DFT results

formula; symmetry; case; functional; remark; result; experimental value
Cs2Rb2PdTe2Cl2; Cmmm; (010) surface; r2SCAN+rVV10; -; surface energy per unit area 0.36 J/m²; -
GdSn2V8SbO28; P-1; -; HSE06 hybrid DFT; -; computed band gap Eg 3.93 eV; -
Ti2Pt2PbSn; P-4m2; H interstitial defect; r2SCAN+rVV10, against HSE06's band edges; -; "donor transition level below the conduction band minimum 0.46 eV; acceptor level position above Ev 0.74 eV; distance of the deepest charge transition level from the closer band edge 0.46 eV; formation energy of H_i⁺ at the VBM 0.97 eV"; -
Sn2WO5; Cmcm; -; DFT (PBEsol); -; magnetic moment 0.00 μB per atom; -
KNaBi2Ti2O8; P21; -; r2SCAN+rVV10; -; "smallest separation ΔE_min to the next band for near-edge hole states 0.00 eV; effective hole mass mh* along the direction of smallest mass 1.98 mₑ; energy separation between the VBM and the opposite-spin valence band edge 0.00 eV; VB1–VB2 splitting at the VBM 0.00 eV"; -
K33OF31; R3m; -; r2SCAN+rVV10; -; "shear modulus G 14 GPa; tensile modulus 38 GPa"; -
CdGeN2; Pna21; (110) surface; r2SCAN meta-GGA; -; surface energy per unit area 1.53 J/m²; -
LaMoO5; P-1; -; r2SCAN meta-GGA; -; enthalpy of formation -2.61 eV/atom; -
Cs2Rb2(BF4)2Te; R-3m; -; HSE06 hybrid DFT; -; computed band gap Eg 3.19 eV; -
LuSc2Ge3; Cmcm; (113) surface; r2SCAN meta-GGA; -; electron work function 4.08 eV; -
CaTa2O6; Pbcn; -; r2SCAN meta-GGA; -; static k value 16.0; CaTa2O6 (phase not stated): static permittivity = 21.2 (microwave dielectric ceramic)
Mn2Ti2F15; P2_1; (20-1) surface plane; r2SCAN+U+rVV10; perhaps lowered by a distortion; surface energy per unit area 0.27 J/m²; -